DFT results

When ScMnGa₅ in P4/mmm is calculated with r2SCAN, the absolute value of the nuclear quadrupole coupling constant of manganese is 4.59 MHz and the highest ν_NQR(Mn) is 1.38 MHz.
When LaNiPd2Ga4 in R-3m is calculated with r2SCAN, the real dielectric function ε1(633 nm) is -0.98 and the absorptive part ε2 of the complex permittivity for 633 nm light is 15.
When SrZnSn₃ in I4mm is calculated with r2SCAN, the principal EFG component Vzz at the Sr site is -1.52 ×10²¹ V/m², the asymmetry parameter η of the Sr EFG tensor is 0.00, the absolute value of the nuclear quadrupole coupling constant of strontium is 11.2 MHz, the highest ν_NQR(Sr) is 1.87 MHz, the principal EFG component Vzz at the Zn site is -1.55 ×10²¹ V/m² and the asymmetry parameter η of the Zn EFG tensor is 0.00.
We ran r2SCAN on MgRuIrO6 in P-31c and found that its d ln M/d ln V is 1.65 and its incompressibility K is 219 GPa.